- wurtzite zinc oxide, Rh_Zn, charge +1, spin 1, about C3v symmetry, nucleus: Zn with 4 O at 1.96 to 1.97 Å, 3.34 Å from the atom with the most spin, mean of 6 alike: HSE06 hybrid DFT (remark: the isotropic part lacks core polarization) isotropic part of the zinc-67 hyperfine coupling 0.92 MHz, b(⁶⁷Zn) (hyperfine convention A∥ = a + 2b) -0.40 MHz